Calculated properties

## gas-phase reaction IrCp(CO)(NH3) → IrCp(CO) + NH3
ωB97M-V//PBE0-D3(BJ) results
remark: not checked against measurements; a ground state's spin is unsure
bond dissociation enthalpy at 298 K: 145.9 kJ/mol
Gibbs energy of reaction at 298 K and 1 bar: 99 kJ/mol
Gibbs energy of reaction at 500 K and 1 bar: 67 kJ/mol
Gibbs energy of reaction at 700 K and 1 bar: 34 kJ/mol

## gas-phase reaction ZrF4(CO) → ZrF4 + CO
ωB97M(2)//PBE0-D3(BJ) results
remark: not checked against measurements
bond dissociation enthalpy at 298 K: 27.8 kJ/mol

## the gas-phase reaction RuCpCl(CO)2 → RuCpCl(CO) + CO
PBE0-D3(BJ) results
remark: this method missed its lab check
bond dissociation enthalpy at 298 K: 167.8 kJ/mol
reaction entropy at 298 K and 1 bar: 158 J/(mol K)

## gas-phase reaction Zr(NMe2) → Zr + NMe2
CCSD(T)//PBE0-D3(BJ) results
remark: not checked against measurements; a ground state's spin is unsure; spin-orbit coupling is treated only roughly
bond dissociation enthalpy at 298 K: 344.5 kJ/mol